First-principles data

Compound  Space group  Case  Method  Remark  Seebeck coefficient S at T = 300 K and doping concentration 1e+18 cm⁻³ [uV/K]  Seebeck coefficient S at T = 300 K and doping concentration 1e+19 cm⁻³ [uV/K]  Seebeck coefficient S at T = 300 K and doping concentration 1e+20 cm⁻³ [uV/K]  Seebeck coefficient S at T = 300 K and doping concentration 1e+21 cm⁻³ [uV/K]
Ga2Te5  Cc, monoclinic  p-type transport  r2SCAN + SOC  The undoped crystal's own electrons and holes change the coefficient by 10 μV/K or more up to 10¹⁹ per cm³ at 900 K, and the second set's often at heavier doping and lower temperature too. Those values hang on the gap, and on giving electrons and holes the same relaxation time. r2SCAN usually makes a gap too narrow. HSE06 gives these bands a gap of 1.11 eV  546  361  212  57
InCd2AgS4  I-42m, tetragonal  p-type transport  r2SCAN + SOC  The undoped crystal's own electrons and holes change the coefficient by 10 μV/K or more up to 10¹⁸ per cm³ at 900 K, and the second set's often at heavier doping and lower temperature too. Those values hang on the gap, and on giving electrons and holes the same relaxation time. r2SCAN usually makes a gap too narrow. HSE06 gives these bands a gap of 1.77 eV  527  335  180  78